We ran r²SCAN on NbV₃CN₃ (P3m1) and found that its resistivity from phonons at 300 K (in the basal plane) is 21.25 μΩ cm, its resistivity from phonons at 300 K (along c) is 152.9 μΩ cm, its electron-phonon coupling constant λ is 0.292 and its electrons' mean free path at 300 K is 6.000 nm.